First-principles data

Within DFT-r2SCAN, monoclinic Na5TeO6 (space group C2/m) is found to have a magnetic ordering (Curie) temperature of 46 K, a MFA critical temperature T_c of 174 K, a paramagnetic Curie–Weiss temperature of 174 K and an energy width of the spin-wave spectrum of 357 meV.
La5Sn3I (space group P63/mcm) was studied in DFT-r2SCAN, where its λ_dip (reflectance) equals 690 nm and its reflectance at the dip equals 43 %.